Calculated properties

| Formula | Symmetry | Case | Theory | Remark | Result |
|---|---|---|---|---|---|
| Hf3S3TeSe2 | P31m | - | optB88-vdW | doubtful: it includes the strain energy of another functional's geometry | excess enthalpy over a mechanical mixture of P3m1 HfSSe and P3m1 HfSTe 2.459 meV per atom |
| Al2AsGa4P5 | Pmm2, no. 25 | Cd_Ga (site 1 of 4), 25% Cd | DFT (PBEsol) | - | cell parameter a 3.877 Å; lattice parameter b 3.879 Å; unit-cell parameter c 16.99 Å; average nearest-neighbor distance at the 4-coordinate dopant site 2.539 Å; change in average atomic volume 3.232 % |